{"compound": "tetragonal SrTiO₃", "system": "Tc_{Ti} defect, charge 0, spin 3/2, about C1 symmetry, nucleus: Ti with 6 O at 1.88 to 2.05 Å, 3.9 Å from the atom with the most spin, mean of 3 alike", "method": "r2SCAN on HSE06 geometries", "remark": "not checked against measurements; some of the distortion may be the host's own", "C_Q(⁴⁷Ti) [MHz]": 3.11}
{"compound": "4H-SiC", "system": "Ti_{Si}-Si_{C} associate, 4H polytype, charge -1, spin 1/2, on the quasi-cubic site of C and the quasi-cubic site of Si, about Cs symmetry, nucleus: Ti with 4 C at 1.98 to 2.36 Å and 3 Si at 2.35 to 2.64 Å, part of the defect and with the most spin", "method": "DFT-HSE06", "remark": "not checked against measurements", "C_Q(⁴⁷Ti) [MHz]": -12.9, "EFG asymmetry (V_xx − V_yy)/V_zz": 0.55}
{"compound": "B1 MgO", "system": "V_{O}-Ti_{Mg} associate, charge +1, spin 1/2, about C2v symmetry, nucleus: Ti with 5 O at 2.01 to 2.13 Å, part of the defect and with the most spin", "method": "r2SCAN on HSE06 geometries", "remark": "not checked against measurements", "C_Q(⁴⁷Ti) [MHz]": 16.2}
{"compound": "wurtzite AlN", "system": "Ti_{Al}-C_{N} associate, charge +1, spin 1/2, about C3v symmetry, nucleus: Ti with 3 N at 1.92 Å and 1 C at 1.97 Å, part of the defect, 1.97 Å from the atom with the most spin", "method": "DD-PBE0 on HSE06 geometries", "remark": "not checked against measurements", "C_Q(⁴⁷Ti) [MHz]": 37.3}